First-principles data

When a bilayer of H-MoSeTe (Se-Mo-Te from the bottom) in AbA CaC stacking (sites lettered from the bottom, anions in capitals) is calculated with rev-vdW-DF2 with spin-orbit coupling (remark: not checked against measurements), the VBM at K relative to the vacuum level above is -4.264 eV, the layer-resolved VBM weight (layer 1, numbered bottom to top) is 98 %, the layer-resolved VBM weight (layer 2, numbered bottom to top) is 2 %, the conduction band edge at a fraction 0.58 of the path from Γ to K with respect to the vacuum level above the slab is -3.647 eV, the fraction of the CBM probability density in layer 1 from the bottom is 9 % and the fraction of the CBM probability density in layer 2 from the bottom is 91 %.